- (001)-oriented monoclinic HfO2 on amorphous SiO2, Hf atom (bonded to 5 O at 1.89 to 2.25 Å and 1 H at 2.01 Å; bonded to the added H; 1.2 Å into the monoclinic HfO2 from the interface) at interstitial H (charge -1; 0.4 Å into the monoclinic HfO2 from the interface) in a stack: r²SCAN ΔSCF on HSE06 geometries (remark: atoms' shifts narrowly missed their lab check; one small model of the interface; the frozen core made Hf's shifts 21% too large in test molecules) Hf 4f XPS peak shift on the binding-energy scale, measured from the mean position inside the defect-free monoclinic-phase HfO2 -0.59 eV